## hexagonal titanium disilicide (P6222, #180), (01-12) facet, C40 structure, 15.3 Å slab, relaxed in the 1×1 cell, cut between atomic planes 0.44 Å apart, with 1 Si per cell outermost on one side and 2 Si per cell on the other, on the side cut with 1 Si per cell outermost, for the Si atom 1.12 Å below the outermost atom
DFT (r2SCAN) results
remark: r2SCAN probably overstates the clean faces' magnetism
out-of-plane displacement Δz from the bulk site (positive outward): 0.32 angstrom
in-plane shift Δr_∥ from the bulk lattice site: 0.69 angstrom
Bader charge: -0.72 e
nearest-neighbour Si-Si distance: 2.373 angstrom

## interstitial Mo in amorphous CaMgSi2O6, E_F at midgap
DD-PBE0 on r2SCAN geometries results
remark: not checked against measurements; a learned potential made the glass; a higher charge may be more stable
energetically favored charge state: 3 e

## hexagonal aluminum nitride (P63mc, #186), cadmium on the aluminum sublattice at a threading edge dislocation with b = 1/3⟨11-20⟩, Burgers vector 1/3⟨11-20⟩, line along [0001], glide plane (1-100), core structure: 4 ring, one defect per 10.0 Å of line
DFT (r2SCAN) results
d_NN(Cd), bulk, q = -1: 2.17 angstrom
Löwdin atomic charge on Cd in the bulk (q = -1): 1.56 e

## loss of one H atom from adsorbed CH3OH to the Rh(211) surface, leaving CH3O* and H*, at a chlorine precoverage of 5.6 atoms per nm², cell cross-section 1.07 nm^2
harmonic transition-state theory on rev-vdW-DF2 results
remark: this method missed its lab check on clean surfaces' barriers
log10 of the rate constant of the forward reaction in s⁻¹ at 200 °C: 5.0
log10 of the rate constant of the forward reaction in s⁻¹ at 300 °C: 6.3
log10 of the rate constant of the forward reaction in s⁻¹ at 400 °C: 7.3
log10(k_rev/s⁻¹) at 300 °C, per site at unit coverages: 8.8